Simulation summary

- cubic Nb6GaTe (#200), (111) surface plane: DFT-PBEsol electron work function 3.72 eV